{"formula": "Ag2GeS3", "sg": "Cmc21, no. 36", "xc": "PBE", "net spin moment [μB/atom]": 0.00}
{"formula": "lithium hexafluoroplumbate", "sg": "P-31m, no. 162", "xc": "r²SCAN+rVV10", "energy cost of F2 loss [eV per molecule]": 3.47, "mass of F2 liberated in step 1 per unit mass of starting material [%]": 11.3}
{"formula": "Pt3Sn2Bi2", "sg": "P63/mmc", "xc": "r2SCAN", "calculated energy gap [eV]": 0.00}
{"formula": "Re3Te2S2Cl", "sg": "P-1, no. 2", "xc": "PBE", "ΔHf [eV per atom]": -0.43}
{"formula": "ScPtGe", "sg": "P-6m2, no. 187", "xc": "r2SCAN", "ΔHf [eV per atom]": -1.10}
{"formula": "NbXeBr5", "sg": "P-1, no. 2", "xc": "HSE06", "calculated smallest direct gap [eV]": 2.65}
{"formula": "Cu2MnF6", "sg": "P21/c", "xc": "r²SCAN+U", "calculated smallest direct gap [eV]": 0.63}
{"formula": "BeVO2(AsO4)", "sg": "P1, no. 1", "xc": "G0W0 with the Bethe-Salpeter equation (from r²SCAN)", "calculated optical band gap (G0W0-BSE) [eV]": 3.65, "lowest zero-momentum exciton energy EX (G0W0/BSE) [eV]": 3.66, "calculated exciton binding energy included in the optical gap [eV]": 2.27}
{"formula": "Cs2AuCl4", "sg": "Cmmm, no. 65", "xc": "HSEsol", "calculated smallest direct gap [eV]": 1.46, "calculated Eg (with SOC) [eV]": 1.40, "density [g/cm³]": 4.23, "formation energy ΔEcp relative to the most competing phases [meV/atom]": 27}
{"formula": "Zr2Pd2Sn", "sg": "P42/mnm, no. 136", "xc": "r2SCAN", "bulk modulus [GPa]": 143}
{"formula": "FePd5H", "sg": "Cm, no. 8", "xc": "r2SCAN", "site magnetic moment (max.) [μB]": 3.45, "magnetic polarization J [T]": 0.59, "abs(P(EF)) [%]": 49, "energy advantage of parallel spin alignment over the best alternative arrangement [meV per magnetic atom]": 51}
{"formula": "VReCl6", "sg": "P-31c, no. 163", "xc": "r²SCAN+U+rVV10", "ΔHf [eV per atom]": -1.15}
{"formula": "LiAgFeF6", "sg": "C2/c, no. 15", "xc": "r2SCAN", "ΔHf [eV per atom]": -2.31}
{"formula": "V2CO", "sg": "R-3m, no. 166", "xc": "r2SCAN", "calculated energy gap [eV]": 0.00}
{"formula": "CsAuCl3", "sg": "P42/n", "xc": "r²SCAN+rVV10", "density [g/cm³]": 4.24, "formation energy ΔEcp relative to the most competing phases [meV/atom]": 73, "cohesive energy [eV per atom]": 2.95}
{"formula": "Tl3CrCl5", "sg": "Cmcm, no. 63", "xc": "r²SCAN+U+rVV10", "net spin moment [μB/atom]": 0.00}
{"formula": "ZrCoRuAl", "sg": "I-4m2, no. 119", "xc": "r2SCAN", "average volume per atom [A^3/atom]": 14.7}
{"formula": "Rb3SrTlSn3", "sg": "Cmc21, no. 36", "xc": "r2SCAN", "ΔHf [eV per atom]": -0.37}
{"formula": "K3Ag3Sb2", "sg": "R-3m, no. 166", "xc": "r²SCAN+rVV10", "ΔHf [eV per atom]": -0.40}
{"formula": "Fe6Ga3As", "sg": "P-6m2", "xc": "r2SCAN", "ΔHf [eV per atom]": -0.02}
{"formula": "lithium ytterbium oxide", "sg": "I41/amd, no. 141", "xc": "r2SCAN", "density [g/cm³]": 7.35, "formation energy ΔEcp relative to the most competing phases [meV/atom]": 15, "cohesive energy [eV per atom]": 5.23}
{"formula": "Mg2Rh10H3", "sg": "P-3m1, no. 164", "xc": "r2SCAN", "density [g/cm³]": 10.20, "formation energy ΔEcp relative to the most competing phases [meV/atom]": 23, "cohesive energy [eV per atom]": 4.49, "electronic DOS g(EF) [per eV per atom]": 0.72}
{"formula": "ordered YSb0.5As0.5", "sg": "R-3m, no. 166", "case": "ion: As, by: vacancy, directions: 1", "xc": "a learned potential (on structures that it relaxed and DFT didn't)", "MLIP migration energy for vacancy-mediated As diffusion along the most favorable pathway [eV]": 3.14}
{"formula": "CaPdF4", "sg": "I4/mcm, no. 140", "case": "treated as non-magnetic", "xc": "r²SCAN+rVV10", "bulk modulus [GPa]": 91}